Calculated properties

clean (111) surface of copper, (2,4-dimethylpentadienyl)(ethylcyclopentadienyl)ruthenium adsorbed on a full inhibitor layer of acetylacetone (enol) (bound by Hacac → C5H7O2* + ½ H2; 2.7 per nm²), less one molecule per cell,, 1.48 nm² periodic slab model; transition-state theory on optB88-vdW//r²SCAN+rVV10 (remark: not checked against measurements; with estimated vibrations); Arrhenius E_a for molecular desorption at 250 °C: 1.19 eV; log10 of the molecular desorption rate constant in s⁻¹ at 150 °C: 4.7; log10 of the molecular desorption rate constant in s⁻¹ at 250 °C: 7.4; log10 of the molecular desorption rate constant in s⁻¹ at 350 °C: 9.2
clean (0001) surface of ruthenium, tris(acetylacetonato)ruthenium adsorbed on a full inhibitor layer of bis(dimethylamino)dimethylsilane (bound by SiMe2(NMe2)2 → SiC6H17N2* + ½ H2; 1.9 per nm²), 1.57 nm² periodic slab model; r²SCAN+rVV10 (remark: not checked against measurements); adsorption energy for molecular (undissociated) adsorption, negative if favourable: -1.09 eV